formula  symmetry  functional  result
Na7ScSe2  R-3m  r2SCAN meta-GGA  crystal density 1.83 g/cm3; E_hull (compound itself excluded from the hull) 52 meV atom⁻¹; cohesive energy Ec 2.38 eV/atom; density of states at the Fermi level 0.38 per eV per atom
Li3Ag3PbBr8  #160  r2SCAN+rVV10  crystal density 5.42 g/cm3; E_hull (compound itself excluded from the hull) 35 meV atom⁻¹; cohesive energy Ec 3.00 eV/atom